First-principles data

At the r2SCAN+U+rVV10 level, FeBr₂ (iron dibromide) (space group Ibam, No. 72) shows a nearest-neighbour Fe–Br distance of 2.48 Å.